{"formula": "amorphous phase of InGaZnO4 (270 K/ps quench)", "case": "Zn atom (bonded to 4 O; 2.45 Å from the defect) at interstitial H (charge -1; as a hydroxyl; nearest metals Ga at 2.3 Å, Ga at 2.3 Å, Zn at 2.4 Å, Zn at 2.5 Å and In at 3.2 Å)", "xc": "r2SCAN meta-GGA", "remark": "not checked against measurements; a learned potential made the glass; metals trap two of the electrons, and in HSE06 such forms are almost never as stable as charge +1; includes a lasting rearrangement of the glass; without the cell's charged background, about 0.2 eV higher per unit of positive charge; with the core hole its sign may differ", "initial-state Zn 1s binding-energy shift (relative to its element's mean in the defect-free film) [eV]": 0.50, "initial-state Zn 1s binding-energy shift (relative to the same atom without the defect) [eV]": 0.24}